Simulation summary

r²SCAN+rVV10 gives the band of the rock of CH3 bonded to In (mixed with the motion of the slab's own bonds; 4 modes per cell) at the reacting site after the step O-H* + InMe3 → O-InMe2* + CH4 on α-cristobalite SiO2(101) with 4.9 single silanols per nm² (1.6 nm² cell) (remark: such values missed their lab check in r2SCAN+rVV10; the product may have lower forms; less sure, as it couples to atoms that were held) an intensity-weighted harmonic frequency ΣI_iω_i/ΣI_i of 708 1/cm and a harmonic band position after H → D exchange of 540 1/cm.